Simulation summary

formula; symmetry; system; method; result
TaTe2; P63/mmc; sheet, 1 layer; rSCAN; DOS within ~0.2 eV of EF 0.932 states/eV per atom
orthorhombic NiCoFe(010); Imm2, No. 44; 7.0 Å film; DFT-PBEsol; "DOS within ~0.2 eV of EF 1.177 states/eV per atom; spin polarisation in the vicinity of the Fermi level -69.12 %; highest spin moment of any atom 2.796 Bohr magnetons"
orthorhombic PtIr(010); Pmmn, No. 59; 7.7 Å film; DFT-PBE; DOS within ~0.2 eV of EF 1.370 states/eV per atom
orthorhombic NbTi₂N₃(010); Immm, No. 71; 6.5 Å film; DFT-PBEsol; DOS within ~0.2 eV of EF 0.420 states/eV per atom
monoclinic cobalt monogermanide(100); -; 17.4 Å film; DFT-PBE; DOS within ~0.2 eV of EF 0.698 states/eV per atom
Li3Cd; Fm-3m; (110) surface, 7.0 Å film; DFT (LDA); DOS within ~0.2 eV of EF 0.551 states/eV per atom
L12 Ir₃Hf(111); -; 6.8 Å film; DFT-r2SCAN; DOS within ~0.2 eV of EF 0.988 states/eV per atom
Ta; Im-3m; (110) surface, 4.7 Å film; DFT (LDA); DOS within ~0.2 eV of EF 1.583 states/eV per atom